First-principles data

hexafluoroacetylacetone (enol) adsorbed on fluorinated wurtzite ZnO(10-10), with 11.9 F per nm², coverage 0.75 per nm², intact by r2SCAN+rVV10 (remark: the surface is metastable, as it has a lower form; at best metastable, as a reacted form is lower in r2SCAN+rVV10; a bond of the surface opens) → deformation energy of the surface 0.49 eV, deformation energy of the adsorbate 0.10 eV, interaction energy of the deformed adsorbate and surface -1.59 eV, nonlocal dispersion term of the adsorption energy -0.39 eV
gas-phase reaction cyclo[CH(CH(CH3)2)CH2CH2CH(CH3)CH2CH2] → cyclo[CH(CH3)CH2CH2CH(CHCH3)CH2CH2] + CH3 by RPBE//PBE0-D3(BJ) (remark: not checked against measurements) → reaction enthalpy at 298 K 302.5 kJ/mol
gas-phase protonolysis TS for MoBr4 + HI → MoBr3I + HBr, triplet PES by ωB97X-D3(BJ) → Mo-Br distance (breaking bond) 2.57 Å, Mo-Br Mayer bond order (breaking bond) 0.63, H-I distance (breaking bond) 2.34 Å, H-I Mayer bond order (breaking bond) 0.17, Mo-I distance (forming bond) 2.71 Å, Mo-I Mayer bond order (forming bond) 0.90
Hf(NCO)2⁻ formation through loss of neutral NCO in DEA to gaseous Hf(NCO)3 by PBE0-D3(BJ)//ωB97X-D3(BJ) (remark: not checked against measurements) → thermochemical threshold energy at 0 K 4.14 eV
In-Ga-Zn oxide (amorphous, 4:1:1 metal atomic ratio), In atom (bonded to 6 O; 3.66 Å from the defect) at an O vacancy holding one H (charge -1; as H on metal; the missing O was bonded to 3 In and 1 Zn; nearest metals Zn at 1.6 Å, In at 2.1 Å, In at 2.2 Å, In at 3.6 Å and In at 3.7 Å) by r2SCAN (remark: such values missed their lab check, which had only other elements; a learned potential made the glass; it may ionize in a larger cell; metals trap two of the electrons, and in HSE06 such forms are almost never as stable as charge +1; includes a lasting rearrangement of the glass; the sign means little, as η is near 1) → quadrupole coupling C_Q of ¹¹⁵In 141 MHz, field-gradient asymmetry η 1
hexagonal La2O3 (space group P-3m1), point defect W_i by G₀W₀@r2SCAN + r2SCAN relaxation energies (remark: a lower state may be missing; spin-orbit coupling matters here, and is left out; less sure for a partly filled d or f shell; r2SCAN misplaces the host's 4f levels; the host's gap may be too narrow; not converged with the cell's size; not checked against measurements) → transition level above valence band (+2/+1) 3.51 eV, transition level above valence band (+1/0) 4.05 eV
Y4Rh9Si5 (space group R-3m), structure optimized with r2SCAN by r2SCAN+SOC → ballistic conductance per area (across the (0001) plane) 0.507 ×10¹⁵ S/m², ballistic conductance per area (across the (10-10) plane) 0.273 ×10¹⁵ S/m², ballistic conductance per area (across the (11-20) plane) 0.273 ×10¹⁵ S/m², ballistic conductance per area (across the (10-11) plane) 0.278 ×10¹⁵ S/m²
gas-phase reaction Ga(C2H5)3 + N2H4 → Ga(NH2NH)(C2H5)2 + C2H6 by PW6B95-D3(BJ)//ωB97X-D3(BJ) (remark: the same calculation in ωB97M-V missed its lab check on activation energies) → activation enthalpy at 298 K (from separated reactants, singlet path) 59.7 kJ/mol
F-substituted β-Si3N4(0001) (rearranged, initially clean, 5.3 N replaced per nm², 3 F per replaced N), reaction N(surface) + 3/2 F2(g) → 3 F(surface) + 1/2 N2(g), 1.50 nm² slab cell by HSE06//r2SCAN+rVV10 (remark: not checked against measurements; a rebuilt layer, which a real surface needn't reach; its edge-sharing tetrahedra may be unusually reactive) → mean reaction energy (from zero up to this coverage) -12.98 eV
beta-Ga2O3 (space group C2/m), point defect Br_O, 4i Wyckoff site, 3 Ga neighbours, mean distance 1.91 Å, most favourable growth conditions, Δμ_Br = -1.22 eV and Δμ_O = -3.37 eV relative to the elemental phases by r2SCAN with HSE06 band edges (remark: not converged with the cell's size; not checked against measurements) → formation energy with Fermi level at valence band top (charge +2) -1.52 eV, formation energy with Fermi level at valence band top (charge +1) -1.07 eV, formation energy with Fermi level in mid gap 1.03 eV
fluorine-terminated bixbyite-type In2O3(111) with a F surface density of 3.4 nm⁻², reaction In* + 3 F* + 3 Zn(C2H5)2(g) → In vacancy + In(C2H5)3(g) + 3 ZnF(C2H5)(g) at a top In atom (originally bonded to 3 O and 3 F), 1.78 nm² slab cell by RPBE//r2SCAN+rVV10 (remark: r2SCAN+rVV10 missed its lab check on which materials etch) → overall reaction energy per atom removed 2.98 eV
N_O defect in amorphous InGaZnO4 with a low mass density of 4.75 g cm⁻³, at the oxygen site bound to gallium at 1.86 and 1.89 Å and to indium at 2.23 Å before defect formation by HSE06 (remark: a learned potential made the glass; not checked against measurements, and a related check on crystals missed; a single hole may be bound too weakly; one site in one model; includes a lasting rearrangement of the glass) → effective correlation energy U -0.60 eV
H-covered Si(110), reaction SiH4(g) + H* → SiH3* + H2(g) (exchange with a surface group; the molecule's Si atom gives one of its own H atoms to the leaving group, and takes the surface's) at a surface Si atom, 1.25 nm² cell by ωB97M-V//r2SCAN+rVV10 (remark: not checked against measurements) → activation barrier (from the adsorbed state) 2.49 eV, transition-state energy (relative to the separated reactants) 2.32 eV, reverse barrier (from the adsorbed products) 2.35 eV, overall barrier (largest rise from any state to a later one, desorption included) 2.49 eV
the gas-phase dissociative electron attachment e⁻ + IrO2Cl → IrOCl⁻ + O by CCSD(T)//ωB97X-D3(BJ) (remark: not checked against measurements; a large triples correction; a ground state's spin is unsure) → thermochemical threshold energy at 0 K 2.24 eV
Rh atom occupying an Ta site in amorphous Ru50Ta50, mean of the per-site values by r2SCAN (remark: not checked against measurements; a learned potential made the glass; only 2 sites gave a value) → substitution energy (against bulk Rh and bulk Ta) -0.11 eV
reaction SiCl2N(C(CH3)(NCH3))(CH3)* → Me-amd* + SiCl2* on Ni/Si-terminated NiSi(010) (axes b < a < c), Me-amd: N,N'-dimethylacetamidinate by harmonic transition-state theory on RPBE//rev-vdW-DF2 → log10 of the forward rate constant in s⁻¹ (200 °C) 9.8, log10 of the forward rate constant in s⁻¹ (300 °C) 10.5, log10 of the forward rate constant in s⁻¹ (400 °C) 10.9, log10 of the backward rate constant in s⁻¹ (300 °C, per site at unit coverages) 1.0